DFT results

Formula; Symmetry; Case; Theory; Energy relative to the unstrained cell [meV/atom]; Mean in-plane stress, positive in tension [GPa]
Ba2TiSnO6; Pmm2; +2% biaxial strain in (001), no Poisson relaxation; CHGNet 0.3.0+D3(BJ) (machine-learned potential); 11.34; 6.205
Al5GaP6; P31m; -1.6% biaxial strain in the (0001) plane; PBE; 6.359; -3.117